rev-vdW-DF2 run on Al(CH3)3* → Al(CH3)2* + CH3* on N(CH3)2-precovered Mo(110) (4.5 N(CH3)2/nm²), periodic surface cell of 1.12 square nanometres (remark: this method missed its lab check on clean surfaces' barriers; the layer rearranges into a higher form than its reference, and a lower one may exist; the barrier may be far too high, as the top wasn't joined to the reactant; no saddle, as the path falls straight to the products) finished: top of the proposed energy profile, referenced to the adsorbed reactant = 1.21 eV, Ea,app along the proposed path (gas-phase reactant as reference) = 0.76 eV
optB88-vdW//rev-vdW-DF2 run on reaction AlH(CH3)2* → AlH(CH3)* + CH3* on Al-terminated RuAl(100) precovered with 3.1 (Cp) per nm², periodic surface cell of 1.61 square nanometres (remark: the same calculation in rev-vdW-DF2 missed its lab check on clean surfaces' barriers; an adsorbed state may be short-lived; no saddle, and the path may rise further) finished: top of the proposed energy profile, referenced to the adsorbed reactant = 0.63 eV
rev-vdW-DF2 run on reaction Ru(acac)2(CO)2* → Ru(acac)2(CO)* + CO* on Ru(10-15), acac: acetylacetonate (remark: this method missed its lab check; no saddle, as the path falls straight to the products) finished: top of the proposed energy profile, referenced to the adsorbed reactant = 0.04 eV, Ea,app along the proposed path (gas-phase reactant as reference) = -3.58 eV
optB88-vdW//rev-vdW-DF2 run on BHF2* → BF2* + H* on Rh(100) (remark: the same calculation in rev-vdW-DF2 missed its lab check; no saddle was found on the path) finished: top of the proposed energy profile, referenced to the adsorbed reactant = 0.00 eV, Ea,app along the proposed path (gas-phase reactant as reference) = -0.14 eV